Task: estimate the r²SCAN result for Heusler GaVNi2.
Answer: formation energy -0.30 eV per atom

Task: estimate the r2SCAN+D3 result for Sc2CdS4 thiospinel.
Answer: volume per atom 22.0 Å3/atom

Q: What does mTASK give for monoclinic CuHgSe2O6 in P21/c (r2SCAN-optimized structure)?
A: The calculated band-gap energy is 2.08 eV.

Task: estimate the RPBE result for triclinic LiAlPO5H in P-1.
Answer: formation energy -2.17 eV per atom